Relaxed structures from a DFT study of Si on Hf's site near the interface of monoclinic HfO2(001) on amorphous SiO2

They can include metastable forms and reference structures, such as a clean host or a free molecule. Learned potentials proposed many of the starting structures, and made any amorphous part.

A periodic cell (Hf49O178Si40, charge +1, net moment 1 μB), relaxed in r2SCAN:
267
Lattice="11.4649 0 0 0.1224 11.5557 0 0 0 26.6217" pbc="T T T"
O 10.506 1.846 0.106
O 0.55 4.09 0.055
O 2.909 8.663 0.06
O 7.967 8.858 0.117
O 3.463 11.334 0.087
O 1.214 6.743 0.231
O 6.163 4.174 0.314
O 2.801 2.307 0.528
O 9.665 5.309 0.548
O 0.616 9.315 0.51
O 7.468 0.27 0.625
O 5.511 7.017 0.732
Hf 5.694 11.421 0.674
Hf 3.598 6.802 0.922
Hf 10.026 9.025 0.98
Hf 0.797 2.244 1.22
Hf 7.777 4.503 1.246
Hf 9.143 0.795 1.4
Hf 4.736 3.214 1.39
Hf 2.423 10.107 1.53
Hf 0.158 5.591 1.589
Hf 6.86 8 1.672
O 1.202 0.321 1.784
O 8.328 2.7 1.817
O 3.623 4.929 1.761
O 5.878 9.735 1.875
O 10.674 7.374 2.034
O 5.488 1.467 2.371
O 10.154 10.702 2.414
O 0.936 3.781 2.546
O 7.779 6.175 2.48
O 3.298 8.366 2.525
O 10.83 1.76 2.748
O 8.642 8.678 2.736
O 6.322 4.039 2.835
O 3.876 10.989 2.763
O 1.669 6.271 2.876
O 10.345 5.121 3.244
O 8.162 0.57 3.289
O 3.575 2.881 3.26
O 1.269 9.747 3.288
O 5.91 7.593 3.486
Hf 0.232 0.014 3.661
Hf 7.166 2.306 3.686
Hf 2.643 4.637 3.719
Hf 9.52 6.975 3.721
Hf 4.86 9.364 3.706
Hf 3.998 1.069 4.021
Hf 10.873 3.356 4.147
Hf 1.768 7.945 4.118
Hf 8.697 10.313 4.098
Hf 6.356 5.708 4.173
O 1.959 0.814 4.417
O 8.864 3.063 4.528
O 4.353 5.43 4.474
O 6.676 10.048 4.452
O 11.243 7.524 4.624
O 5.88 1.342 5.039
O 1.314 3.634 5.098
O 8.265 5.934 5.149
O 3.637 8.271 5.076
O 10.573 10.551 5.069
O 11.162 1.478 5.346
O 4.397 10.741 5.318
O 6.604 3.812 5.409
O 8.972 8.397 5.402
O 2.096 6.066 5.488
O 8.3 11.333 5.92
O 3.618 2.029 5.959
O 10.519 4.39 5.988
O 1.385 8.933 5.964
O 6.017 6.602 6.056
Hf 1.612 1.746 6.289
Hf 6.307 11.004 6.27
Hf 8.487 4.078 6.371
Hf 3.991 6.417 6.36
Hf 10.87 8.598 6.382
Hf 9.919 0.424 6.712
Hf 5.321 2.812 6.732
Hf 3.153 9.68 6.657
Hf 0.755 5.069 6.774
Hf 7.758 7.359 6.826
O 2.085 11.396 7.008
O 8.979 2.246 7.138
O 6.778 9.171 7.112
O 4.29 4.582 7.161
O 11.352 6.843 7.324
O 6.211 1.097 7.646
O 4.178 8.081 7.557
O 1.699 3.432 7.699
O 10.91 10.277 7.676
O 8.627 5.678 7.839
O 0.13 1.287 7.946
O 4.801 10.592 7.894
O 7.027 3.665 7.997
O 9.399 8.183 8.066
O 2.558 6.263 8.221
O 8.838 0.083 8.525
O 4.364 2.511 8.636
O 2.16 9.222 8.553
O 11.22 4.683 8.693
O 6.623 7.054 8.709
Hf 5.646 8.842 8.84
Hf 7.882 1.873 8.89
Hf 1.092 11.066 8.868
Hf 3.304 4.233 9.009
Si 2.425 7.672 9.147
Hf 10.352 6.457 9.197
Hf 4.684 0.624 9.252
Hf 0.112 2.812 9.382
Hf 9.388 9.821 9.357
O 2.682 0.397 9.496
Hf 7.109 5.228 9.461
O 7.396 9.543 9.7
O 9.579 2.449 9.849
O 0.901 7.551 9.827
O 5.102 4.92 9.856
O 3.727 7.902 10.191
O 6.563 0.814 10.256
O 1.98 3.029 10.269
O 11.301 10.026 10.256
O 8.959 5.328 10.437
O 0.402 0.886 10.497
O 7.271 3.27 10.548
O 5.125 10.104 10.492
O 2.868 5.33 10.726
O 9.668 7.894 10.718
O 0.143 6.042 11.066
O 8.963 10.925 11.144
O 4.278 1.438 11.161
O 11.215 3.485 11.403
Hf 2.242 1.146 11.465
O 6.674 6.111 11.523
Hf 9.185 3.579 11.626
Hf 7.035 10.427 11.558
Hf 4.65 5.731 11.706
Hf 11.474 8.222 11.748
Hf 6.098 2.152 11.795
O 2.546 10.724 11.766
Hf 1.436 4.513 11.949
Hf 3.833 9.337 11.856
Hf 10.743 11.48 11.88
Hf 8.353 7.008 12.395
O 7.487 8.753 12.382
O 4.915 3.82 12.543
O 1.972 7.994 12.458
O 9.589 1.548 12.841
O 2.487 2.795 12.839
O 10.941 9.8 12.777
O 7.127 0.614 12.885
O 4.365 7.596 12.958
O 5.249 10.51 13.008
O 7.588 3.016 13.051
O 9.395 4.96 13.068
O 0.731 0.683 13.15
O 3.035 5.561 13.18
O 10.47 7.175 13.275
Si 2.865 7.126 13.528
Si 3.906 2.995 13.575
O 0.558 5.08 13.606
O 4.752 1.561 13.657
Si 8.197 1.629 13.665
Si 10.581 5.656 13.956
Si 4.993 0.002 14.252
O 1.602 9.983 14.329
O 8.049 6.897 14.359
Si 0.817 11.411 14.538
O 3.778 3.554 15.036
O 2.417 7.564 15.023
O 3.841 11.09 15.071
O 10.771 11.102 15.087
O 8.132 1.623 15.28
O 6.125 0.128 15.378
O 10.397 5.346 15.535
Si 1.62 8.893 15.534
O 8.963 9.123 15.471
Si 8.231 7.682 15.749
O 1.501 0.548 15.784
O 11.531 8.669 15.898
Si 10.339 9.791 15.973
Si 6.814 1.325 16.229
O 5.885 2.664 16.346
O 6.778 7.886 16.396
Si 2.866 11.202 16.351
Si 4.542 3.587 16.46
O 4.781 5.156 16.737
O 2.397 9.684 16.736
O 9.061 6.932 16.948
Si 10.264 5.86 17.068
O 3.486 3.021 17.529
O 0.178 6.567 17.535
O 10.185 10.282 17.487
O 3.461 0.381 17.579
O 4.582 7.705 17.633
O 7.133 0.783 17.709
Si 6.087 8.318 17.776
Si 4.218 6.143 17.906
O 6.295 9.906 17.877
O 2.639 5.993 18.106
O 10.006 4.714 18.223
Si 3.085 1.735 18.407
O 1.512 1.702 18.722
Si 7 11.081 18.735
Si 1.218 6.372 18.753
Si 10.046 10.579 19.057
O 5.008 5.647 19.226
O 6.675 7.686 19.162
O 10.735 0.372 19.402
O 8.45 10.704 19.371
O 1.337 7.727 19.609
O 4.002 1.787 19.716
Si 10.717 4.393 19.682
O 0.67 5.179 19.697
Si 0.365 1.467 19.848
O 10.741 9.384 19.909
O 5.918 11.38 19.891
O 11 2.837 19.968
Si 6.164 6.425 20.038
O 7.408 5.455 20.324
Si 0.725 8.922 20.483
O 1.809 10.14 20.451
Si 4.814 0.808 20.709
O 9.824 4.883 20.942
O 1.138 1.003 21.217
O 5.853 1.706 21.546
O 5.479 6.824 21.464
O 3.651 0.028 21.562
Si 8.352 5.019 21.563
Si 2.174 11.25 21.591
O 5.251 4.198 21.982
O 0.549 8.476 22.038
O 7.778 3.595 22.151
Si 6.275 3.006 22.382
Si 5.052 5.705 22.553
O 8.313 6.19 22.71
O 1.706 10.606 23.029
O 3.555 5.823 23.087
Si 0.747 9.318 23.404
O 6.091 2.503 23.922
O 6.007 5.845 23.855
Si 7.405 6.605 24.004
O 10.778 9.789 23.967
O 10.158 0.694 24.33
O 7.138 8.171 24.268
O 11.249 2.991 24.416
O 1.721 4.691 24.364
Si 3.233 5.186 24.549
O 8.292 10.43 24.51
O 3.552 1.448 24.591
O 1.338 8.381 24.585
O 10.719 5.506 24.766
Si 9.825 10.765 24.808
Si 4.83 2.449 24.907
O 4.153 3.905 24.951
Si 0.345 4.364 25.065
Si 11.108 1.617 25.206
O 8.151 6.026 25.334
Si 7.291 9.422 25.299
O 1.145 1.088 25.683
O 3.471 6.249 25.686
O 5.957 10.205 25.723
Si 9.698 6.215 25.79
Si 2.781 1.11 25.978
O 10.162 7.72 26.029
Si 1.409 8.216 26.184
O 5.231 1.843 26.38
O 9.995 10.772 26.432

A periodic cell (Hf49O178Si40, charge -2), relaxed in r2SCAN:
267
Lattice="11.4649 0 0 0.1224 11.5557 0 0 0 26.6217" pbc="T T T"
O 0.53 4.077 0.038
O 10.503 1.824 0.091
O 2.867 8.636 0.051
O 7.939 8.838 0.104
O 3.459 11.318 0.064
O 1.142 6.726 0.155
O 6.176 4.165 0.281
O 2.772 2.298 0.477
O 9.655 5.295 0.517
O 0.583 9.313 0.486
O 7.453 0.256 0.596
O 5.443 7.04 0.723
Hf 5.677 11.408 0.721
Hf 3.537 6.787 0.963
Hf 9.994 9.018 0.978
Hf 0.784 2.237 1.222
Hf 7.774 4.485 1.241
Hf 9.121 0.784 1.398
Hf 4.755 3.194 1.385
Hf 2.418 10.098 1.528
Hf 0.143 5.586 1.58
O 1.209 0.322 1.746
O 3.651 4.897 1.73
Hf 6.825 7.969 1.678
O 8.334 2.685 1.791
O 5.9 9.733 1.89
O 10.637 7.354 1.976
O 5.492 1.439 2.337
O 7.76 6.161 2.446
O 10.137 10.686 2.366
O 0.935 3.778 2.529
O 3.308 8.372 2.514
O 10.832 1.747 2.729
O 1.731 6.287 2.743
O 8.622 8.662 2.714
O 3.891 10.972 2.739
O 6.315 4.005 2.808
O 3.564 2.85 3.205
O 10.36 5.125 3.227
O 1.259 9.746 3.23
O 8.144 0.551 3.261
O 5.881 7.565 3.468
Hf 0.236 0.01 3.644
Hf 7.17 2.298 3.706
Hf 2.648 4.63 3.687
Hf 9.509 6.978 3.723
Hf 4.851 9.354 3.745
Hf 3.998 1.058 4.029
Hf 1.788 7.939 4.105
Hf 8.671 10.298 4.099
Hf 10.894 3.362 4.173
Hf 6.346 5.682 4.19
O 1.966 0.772 4.389
O 8.893 3.026 4.492
O 4.354 5.355 4.473
O 11.242 7.577 4.53
O 6.666 9.997 4.472
O 5.884 1.317 5.007
O 10.559 10.569 5.003
O 1.363 3.642 5.083
O 8.267 5.922 5.094
O 3.636 8.261 5.08
O 11.189 1.472 5.318
O 2.078 6.103 5.326
O 4.392 10.72 5.341
O 6.652 3.773 5.372
O 8.975 8.397 5.373
O 3.622 2.057 5.885
O 1.381 8.988 5.883
O 8.287 11.318 5.893
O 10.541 4.354 5.966
O 6.009 6.596 6.02
Hf 1.623 1.727 6.294
Hf 10.884 8.623 6.343
Hf 6.293 10.928 6.337
Hf 8.526 4.07 6.353
Hf 3.941 6.357 6.392
Hf 9.915 0.428 6.678
Hf 5.344 2.756 6.73
Hf 3.143 9.627 6.744
Hf 0.874 5.076 6.79
Hf 7.701 7.373 6.823
O 9.009 2.244 7.125
O 2.16 11.455 7.052
O 4.535 4.561 7.161
O 11.337 6.846 7.185
O 6.791 9.156 7.16
O 6.237 1.044 7.642
O 4.198 8.021 7.554
O 10.877 10.302 7.589
O 1.664 3.297 7.702
O 8.635 5.674 7.757
O 0.086 1.292 7.938
O 2.516 5.786 7.871
O 4.769 10.527 7.935
O 7.088 3.623 7.994
O 9.398 8.195 8.047
O 8.796 0.073 8.466
O 4.301 2.437 8.531
O 1.908 9.309 8.477
O 11.272 4.756 8.651
O 6.678 7.01 8.683
Hf 7.935 1.879 8.907
Hf 1.056 11.155 8.872
Hf 3.375 4.266 8.977
Hf 5.531 8.707 9.047
Hf 10.324 6.538 9.054
Hf 4.715 0.587 9.28
Hf 9.299 9.859 9.32
Hf 0.208 2.901 9.368
Hf 7.191 5.203 9.439
O 2.704 0.24 9.675
Si 2.18 8.13 9.681
O 0.59 7.401 9.835
O 7.351 9.47 9.758
O 9.682 2.402 9.885
O 5.205 4.87 9.86
O 6.6 0.85 10.226
O 11.15 10.197 10.155
O 2.047 3.14 10.28
O 9.094 5.307 10.325
O 0.475 0.999 10.539
O 7.39 3.267 10.531
O 5.114 10.3 10.5
O 2.987 5.423 10.702
O 9.707 7.824 10.782
O 5.008 7.76 10.881
O 4.336 1.624 11.081
O 1.902 9.132 11.115
O 8.905 10.994 11.096
O 11.309 3.865 11.277
Hf 2.336 1.192 11.523
Hf 9.261 3.642 11.582
Hf 4.803 5.896 11.597
O 6.906 5.936 11.561
Hf 7.035 10.4 11.602
Hf 10.577 0.015 11.776
Hf 6.158 2.197 11.775
Hf 11.498 8.288 11.765
Hf 3.812 9.454 11.866
Hf 1.639 4.581 12.009
O 1.467 6.901 12.432
Hf 8.434 7.002 12.428
O 7.631 8.764 12.442
O 3.093 11.186 12.424
O 5.048 3.802 12.556
O 10.874 9.886 12.707
O 9.643 1.648 12.815
O 7.197 0.671 12.871
O 2.562 2.877 12.854
O 0.665 0.627 13.12
O 7.637 3.086 13.051
O 9.452 4.946 13.094
O 5.474 10.443 13.084
O 3.361 5.535 13.265
O 10.522 7.117 13.298
O 3.764 8.042 13.271
Si 8.239 1.701 13.637
Si 4.023 3.027 13.551
Si 2.626 6.949 13.579
O 4.763 1.529 13.658
O 0.59 4.846 13.69
Si 10.674 5.592 13.965
Si 5.122 11.52 14.23
O 1.462 9.765 14.257
O 8.069 6.887 14.414
Si 0.757 11.258 14.43
O 3.86 3.523 15.042
O 2.016 7.294 15.067
O 3.913 10.93 15.095
O 10.711 11.06 15.055
O 8.16 1.65 15.269
O 6.112 0.163 15.393
Si 1.464 8.741 15.528
O 10.434 5.356 15.566
O 8.848 9.158 15.605
O 1.488 0.352 15.681
Si 8.206 7.659 15.793
O 11.391 8.675 16.014
Si 10.25 9.833 16.014
Si 6.85 1.324 16.212
Si 2.847 11.034 16.276
O 5.939 2.666 16.435
Si 4.558 3.53 16.475
O 6.742 7.786 16.454
O 2.359 9.519 16.659
O 4.766 5.091 16.827
O 9.054 6.923 17
Si 10.269 5.867 17.079
O 3.457 2.9 17.473
O 10.151 10.44 17.5
O 3.342 0.234 17.563
O 0.169 6.579 17.588
O 7.184 0.743 17.694
O 4.541 7.67 17.678
Si 6.048 8.29 17.796
O 6.276 9.878 17.868
Si 4.193 6.103 17.952
O 10.016 4.713 18.245
O 2.617 5.933 18.16
Si 3.016 1.621 18.336
O 1.442 1.648 18.684
Si 6.995 11.057 18.711
Si 1.211 6.377 18.79
Si 10.014 10.601 19.081
O 6.625 7.704 19.212
O 4.968 5.648 19.297
O 8.417 10.659 19.407
O 10.668 0.385 19.537
O 1.378 7.745 19.619
O 3.922 1.696 19.66
Si 10.706 4.408 19.708
O 0.641 5.221 19.769
Si 0.349 1.469 19.868
O 10.746 9.372 19.859
O 5.908 11.368 19.867
O 11.018 2.858 19.996
Si 6.131 6.437 20.081
O 7.382 5.466 20.335
O 1.793 10.173 20.436
Si 0.727 8.94 20.463
Si 4.788 0.79 20.668
O 9.789 4.872 20.962
O 1.169 1.035 21.222
O 5.809 1.744 21.464
O 5.467 6.839 21.513
O 3.66 0.007 21.569
Si 8.317 5.021 21.575
Si 2.176 11.263 21.591
O 5.211 4.212 21.985
O 0.539 8.496 22.014
O 7.735 3.593 22.145
Si 6.228 3.006 22.361
Si 5.022 5.709 22.587
O 8.277 6.194 22.712
O 1.693 10.614 23.015
O 3.526 5.843 23.109
Si 0.721 9.332 23.39
O 6.048 2.456 23.878
O 5.989 5.821 23.877
O 10.741 9.806 23.907
Si 7.376 6.607 24.02
O 10.117 0.692 24.311
O 1.692 4.664 24.338
O 7.088 8.168 24.265
O 11.23 2.969 24.404
O 8.257 10.408 24.483
O 3.53 1.423 24.567
Si 3.198 5.169 24.562
O 1.313 8.401 24.564
O 10.691 5.485 24.737
Si 9.787 10.757 24.787
Si 4.802 2.423 24.893
O 4.138 3.885 24.892
Si 0.318 4.347 25.056
Si 11.093 1.591 25.194
O 8.137 6.024 25.326
Si 7.255 9.42 25.31
O 1.128 1.032 25.619
O 3.429 6.206 25.713
O 5.925 10.204 25.723
Si 9.689 6.216 25.776
Si 2.754 1.083 25.959
O 10.133 7.73 25.973
Si 1.365 8.213 26.17
O 5.22 1.836 26.357
O 9.972 10.754 26.395

A periodic cell (Hf49O178Si40, charge +1, net moment 1 μB), relaxed in r2SCAN:
267
Lattice="11.4649 0 0 0.1224 11.5557 0 0 0 26.6217" pbc="T T T"
O 10.504 1.827 0.116
O 0.551 4.07 0.056
O 2.901 8.63 0.061
O 7.955 8.832 0.107
O 3.458 11.311 0.089
O 1.194 6.725 0.218
O 6.156 4.138 0.311
O 2.796 2.285 0.52
O 9.66 5.288 0.539
O 0.608 9.303 0.492
O 7.462 0.254 0.611
O 5.48 6.992 0.743
Hf 5.693 11.394 0.657
Hf 3.567 6.764 0.93
Hf 10.017 9.007 0.976
Hf 0.796 2.223 1.224
Hf 7.772 4.475 1.236
Hf 9.13 0.779 1.398
Hf 4.73 3.172 1.384
Hf 2.416 10.076 1.525
Hf 0.144 5.567 1.583
Hf 6.84 7.98 1.658
O 1.212 0.309 1.801
O 8.328 2.682 1.823
O 3.618 4.884 1.764
O 5.861 9.718 1.876
O 10.679 7.359 2.044
O 5.475 1.437 2.369
O 10.134 10.688 2.412
O 7.763 6.152 2.457
O 3.285 8.343 2.528
O 0.921 3.758 2.554
O 8.627 8.655 2.717
O 10.83 1.733 2.762
O 6.312 4.006 2.83
O 1.674 6.242 2.845
O 3.85 10.953 2.789
O 10.324 5.087 3.227
O 1.215 9.698 3.233
O 8.136 0.552 3.276
O 3.538 2.826 3.26
O 5.903 7.571 3.482
Hf 7.142 2.279 3.696
Hf 2.634 4.601 3.706
Hf 9.503 6.95 3.711
Hf 4.848 9.336 3.715
Hf 0.35 11.537 3.651
Hf 3.978 1.031 4.043
Hf 6.344 5.677 4.148
Hf 1.752 7.919 4.094
Hf 8.657 10.3 4.085
Hf 10.861 3.334 4.155
O 1.946 0.711 4.478
O 8.86 3.016 4.546
O 4.344 5.387 4.46
O 6.658 10.032 4.456
O 11.225 7.451 4.665
O 5.851 1.316 5.042
O 1.304 3.59 5.118
O 8.239 5.917 5.117
O 3.616 8.218 5.072
O 10.56 10.511 5.058
O 4.39 10.681 5.349
O 11.159 1.446 5.371
O 6.592 3.779 5.411
O 8.947 8.399 5.357
O 2.081 6.028 5.45
O 1.365 8.997 5.859
O 8.298 11.323 5.914
O 3.589 1.983 5.976
O 10.503 4.441 5.965
O 5.992 6.568 6.03
Hf 3.986 6.38 6.342
Hf 10.835 8.722 6.283
Hf 6.299 10.953 6.314
Hf 1.599 1.625 6.353
Hf 8.465 4.059 6.36
Hf 9.908 0.437 6.747
Hf 5.294 2.765 6.748
Hf 0.799 4.96 6.737
Hf 3.166 9.597 6.68
Hf 7.695 7.369 6.794
O 6.778 9.151 7.128
O 2.112 11.308 7.128
O 9.016 2.275 7.191
O 4.271 4.56 7.171
O 0.182 7.036 7.443
O 4.18 8.01 7.565
O 6.199 1.063 7.657
O 1.655 3.36 7.708
O 10.875 10.285 7.658
O 8.619 5.667 7.78
O 4.759 10.521 7.933
O 0.135 1.237 7.998
O 7.01 3.646 8.007
O 9.405 8.148 7.987
O 2.381 6.089 8.126
O 1.879 8.908 8.42
O 8.767 0.084 8.503
O 4.331 2.479 8.619
O 11.184 4.733 8.643
Si 1.414 7.357 8.56
O 6.675 7.025 8.682
Hf 7.882 1.888 8.931
Hf 3.32 4.212 9.04
Hf 5.55 8.755 8.975
Hf 1.131 10.941 8.997
Hf 10.099 6.468 9.13
Hf 4.692 0.577 9.297
Hf 9.257 9.83 9.322
Hf 0.129 2.848 9.379
Hf 7.051 5.208 9.484
O 2.692 0.339 9.597
O 7.311 9.498 9.745
O 9.621 2.389 9.931
O 5.087 4.901 9.869
O 0.556 7.15 9.925
O 11.09 10.059 10.189
O 6.562 0.849 10.261
O 2.002 3.034 10.277
O 8.966 5.323 10.4
O 0.43 0.882 10.532
O 4.508 7.74 10.529
O 5.053 10.237 10.51
O 7.321 3.282 10.56
O 2.831 5.377 10.721
O 9.651 7.868 10.688
O 1.976 9.671 10.787
O 4.292 1.539 11.14
O 8.884 10.983 11.105
O 11.27 3.733 11.322
Hf 2.279 1.136 11.518
O 6.728 6.078 11.526
Hf 4.652 5.994 11.635
Hf 6.975 10.462 11.597
Hf 9.211 3.616 11.651
Hf 0.097 8.468 11.673
Hf 10.52 0.066 11.825
Hf 6.095 2.213 11.814
Hf 3.783 9.28 11.85
Hf 1.638 4.406 12.014
O 2.939 11.004 12.314
Hf 8.381 7.065 12.374
O 7.525 8.791 12.388
O 1.881 7.818 12.498
O 4.934 3.813 12.553
O 10.907 9.944 12.727
O 7.157 0.689 12.888
O 9.59 1.671 12.853
O 2.519 2.778 12.904
O 5.375 10.475 13.047
O 0.658 0.702 13.128
O 7.595 3.106 13.079
O 9.461 5.016 13.057
O 10.525 7.249 13.102
O 3.15 5.554 13.198
O 4.272 7.717 13.157
O 0.634 5.255 13.447
Si 3.984 2.994 13.603
Si 2.808 7.086 13.619
O 4.752 1.524 13.682
Si 8.184 1.715 13.689
Si 10.654 5.782 13.873
O 1.516 9.923 14.317
Si 5.128 11.511 14.268
O 8.149 6.95 14.352
Si 0.787 11.39 14.494
O 3.794 3.536 15.064
O 2.279 7.494 15.098
O 3.884 10.955 15.089
O 10.747 11.133 15.092
O 8.129 1.668 15.302
O 6.131 0.143 15.401
O 10.551 5.488 15.466
O 8.897 9.2 15.544
Si 1.529 8.867 15.556
O 1.537 0.528 15.697
Si 8.246 7.709 15.759
O 11.434 8.686 15.922
Si 10.293 9.855 16.006
Si 6.817 1.329 16.254
Si 2.861 11.159 16.313
O 5.889 2.664 16.401
O 6.78 7.827 16.402
Si 4.54 3.576 16.493
O 2.319 9.675 16.737
O 4.781 5.146 16.76
O 9.096 6.943 16.933
Si 10.336 5.917 17.023
O 3.452 0.36 17.536
O 3.466 3.008 17.546
O 10.192 10.385 17.511
O 0.209 6.647 17.558
O 4.58 7.707 17.634
O 7.153 0.772 17.728
Si 6.092 8.304 17.77
Si 4.216 6.145 17.913
O 6.324 9.889 17.856
O 10.082 4.729 18.147
O 2.641 5.988 18.111
Si 3.071 1.694 18.386
O 1.498 1.632 18.709
Si 7.005 11.061 18.738
Si 1.242 6.41 18.771
Si 10.041 10.596 19.092
O 4.989 5.656 19.244
O 6.669 7.686 19.169
O 8.443 10.681 19.402
O 10.704 0.383 19.51
Si 10.736 4.413 19.637
O 1.399 7.758 19.63
O 3.985 1.736 19.699
O 0.669 5.228 19.712
Si 0.371 1.472 19.866
O 11.04 2.864 19.932
O 10.756 9.373 19.889
O 5.905 11.339 19.886
Si 6.155 6.427 20.044
O 7.389 5.44 20.313
Si 0.742 8.944 20.483
O 1.802 10.181 20.462
Si 4.813 0.782 20.699
O 9.805 4.874 20.883
O 1.162 1.044 21.241
O 5.863 1.698 21.505
Si 8.348 5.002 21.535
O 5.485 6.818 21.479
O 3.662 0.026 21.59
Si 2.179 11.276 21.611
O 5.246 4.181 21.977
O 0.554 8.493 22.035
O 7.777 3.579 22.135
Si 6.274 2.987 22.361
Si 5.053 5.687 22.553
O 8.318 6.166 22.692
O 1.701 10.622 23.044
O 3.558 5.808 23.094
Si 0.75 9.325 23.405
O 6.081 2.464 23.897
O 6.013 5.814 23.854
Si 7.41 6.579 23.986
O 10.778 9.78 23.975
O 10.142 0.682 24.339
O 7.14 8.145 24.252
O 11.239 2.972 24.423
O 1.723 4.652 24.357
Si 3.233 5.154 24.545
O 8.285 10.408 24.504
O 3.541 1.42 24.584
O 1.342 8.373 24.576
O 10.729 5.492 24.765
Si 9.816 10.749 24.81
Si 4.826 2.417 24.889
O 4.157 3.874 24.938
Si 0.347 4.343 25.064
Si 11.1 1.598 25.211
O 8.155 6.003 25.318
Si 7.286 9.394 25.285
O 1.137 1.064 25.687
O 3.458 6.204 25.698
O 5.949 10.175 25.712
Si 9.697 6.195 25.781
Si 2.774 1.085 25.974
O 10.154 7.702 26.03
Si 1.399 8.198 26.174
O 5.227 1.811 26.366
O 9.98 10.754 26.434
